Calculated properties

AM05 run on Ga2AlP2As in #44 finished: harmonic mean of the directional hole effective masses = 0.252 m₀
PBEsol run on Ta2HfMoP4 in #25 finished: minimum optical phonon frequency ω_min at the Γ point (imaginary modes negative) = 98.66 1/cm
PET-MAD-S 1.6 (machine-learned potential) run on InSiP in #160 (remark: without LO-TO splitting) finished: ω_max(Γ) = 465 1/cm
r2SCAN run on MgZrTeO6 in #149, biaxially strained by +3% in the (11-20) plane, cell otherwise fixed (remark: without LO-TO splitting) finished: ω_max(Γ) = 655 1/cm
SevenNet-l3i5 (machine-learned potential) run on SrBi2S6 in #162 finished: volume = 28 Å3/atom
r2SCAN+rVV10 run on Pt5S3Se5Te2 in #156, biaxially strained by -3% in the (0001) plane, cell otherwise fixed finished: DOS near E_F (about ±0.4 eV) = 0.244 states/eV per atom
r2SCAN+SOC run on AgAu5In2 in I4/mmm finished: DOS near E_F (about ±0.2 eV) = 0.289 states/eV per atom
HSE06 run on Nb3Ru in #225, under 5 GPa pressure finished: minimum optical phonon frequency ω_min at the Γ point (imaginary modes negative) = 207.5 1/cm